DFT results

crystal, space group, case, theory, result
Mg3BN3, P4/mmm, under biaxial strain of +1% in the (001) plane, rMGGAC, calculated VBM–CBM gap 0.7 eV
Cu3Au5, P4/mmm, -, HSE06, electronic DOS in a window of about ±0.2 eV centered on the Fermi energy 0.229 states/eV per atom
CaF2, Pnnm, -, PET-MAD-S 1.6 (machine-learned potential), total energy relative to the CaF₂-type structure 87.19 meV/atom
ZnNiPdCa2, Imm2, -, vdW-DF-cx, electronic DOS in a window of about ±0.2 eV centered on the Fermi energy 0.457 states/eV per atom
SrSbBiO6, P312, uniaxial [11-20] strain of +1.5%, PET-OMat-S (machine-learned potential), V/N 16 Å³ per atom
Nb3Co2Cu, P-3m1, -2% uniaxial strain along [11-20], HSE06, V/N 14 Å³ per atom
rock-salt PbTe, Fm-3m, +3.6% uniaxial strain along [111], LDA, strain energy per atom 5.592 meV/atom; σ_uniaxial (tensile > 0) 1.578 GPa
NbFeCoSi, F-43m, -, r²SCAN, lowest optical phonon frequency at Γ (imaginary shown as negative) 216.8 cm⁻¹